Computed values

| compound | space group | case | theory | remark | result |
|---|---|---|---|---|---|
| amorphous HfO<sub>2</sub> capacitor with TiN(001) electrodes and 5.2 excess O atoms per nm² | - | O atom (bonded to 5 Ti at 2.05 to 2.23 Å; 0.1 Å from the defect's centre; in the electrode's outer plane) at an N vacancy (in the electrode's outer plane) in a stack | LAK ΔSCF on r2SCAN geometries | atoms' shifts narrowly missed their lab check; one small model of the interface; the stack has a lower, rebuilt form; atoms move off their sites; the shift's zero is unsure by a few tenths of an eV | O 1s CLS vs. the mean BE 3–5.5 Å from the metal in defect-free a-HfO<sub>2</sub> 0.79 eV |
| polar orthorhombic HfO<sub>2</sub> with Si substituting for 3.12% of the cations | - | fully relaxed Hf<sub>31</sub>SiO<sub>64</sub> supercell, one special quasi-random structure | LDA | not checked against measurements | average high-frequency dielectric constant ε<sub>∞</sub> 5.12 |
| SiCl on Si-terminated tetragonal MoSi<sub>2</sub>(112) in the presence of preadsorbed oxygen (14.5 × 10¹⁴ atoms/cm²) | - | 1.24 nm² surface supercell | rev-vdW-DF2 | the surface itself rearranges; the layer rearranges into a higher form than its reference, and a lower one may exist; the layer has a lower arrangement that the search missed; may include a further rebuilding of the surface | Bader charge on the adsorbate (net) 0.11 e; adsorption-induced work function change -0.14 eV; highest-frequency harmonic mode of the adsorbate 483 1/cm |
| reaction IrCp(CO)2* + H* → Ir(CO)2* + CpH* on Ir(211) | - | - | harmonic transition-state theory on RPBE//rev-vdW-DF2 | a pose with a barely broken bond is lower; the saddle is only one stage's, and another may be higher; DFT didn't follow the whole path | lg(k<sub>f</sub>/s⁻¹) at 200 °C, site-normalised, unit coverages 4.4; lg(k<sub>f</sub>/s⁻¹) at 300 °C, site-normalised, unit coverages 6.0; lg(k<sub>f</sub>/s⁻¹) at 400 °C, site-normalised, unit coverages 7.1 |
| BPSG with an atomic ratio B:P:Si = 3:2:14 (modeled as Si<sub>28</sub>B<sub>6</sub>P<sub>4</sub>O<sub>75</sub>) | - | reaction P=O + H2O → P(OH)-OH of one molecule with one P=O bond, at one 1.45 Å bond picked as typical, with the attacked P bonded to O at 1.45, O at 1.57, O at 1.57 and O at 1.58 Å, and the double bond's O to P at 1.45 Å, the 2nd of 2 such | rev-vdW-DF2 on r2SCAN+rVV10 geometries | barely checked against measurements; the glass is a bond-switching model; probably about 0.2 eV too low, to judge by coupled cluster on molecules | saddle-point energy (isolated molecule + pristine glass taken as zero) 0.87 eV; activation energy relative to the molecule's lowest-energy state next to the bond 1.58 eV |
| Br<sub>2</sub> + Ga(OH)<sub>2</sub>(PH<sub>2</sub>)(H<sub>2</sub>O) → PH<sub>2</sub>Br + GaBr(OH)<sub>2</sub>(H<sub>2</sub>O) (in water) | - | un-ionized molecules at 1 M in pure water, without explicit solvation | r2SCAN-D4/SMD//B3LYP-D4 | checked against only a few measurements | reaction Gibbs energy Δ<sub>r</sub>G at 25 °C -204.6 kJ mol⁻¹ |
| zinc-blende AlP | F-43m | N on P's site, neutral, 1e20 defects/cm³ | PBEsol (partly with r2SCAN force constants) + T-matrix and Boltzmann transport | the same calculation in r2SCAN missed its lab check | 200 K lattice thermal conductivity 97.6 W/(m K); 400 K lattice thermal conductivity 44.8 W/(m K); 600 K lattice thermal conductivity 29.1 W/(m K) |
| Zr5AgPb3 | P63/mcm | r2SCAN structure | r2SCAN + SOC | - | specific Sharvin conductance, (0001) plane 0.536 ×10¹⁵ S/m²; specific Sharvin conductance, (10-10) plane 0.215 ×10¹⁵ S/m²; specific Sharvin conductance, (11-20) plane 0.217 ×10¹⁵ S/m²; specific Sharvin conductance, (10-11) plane 0.442 ×10¹⁵ S/m² |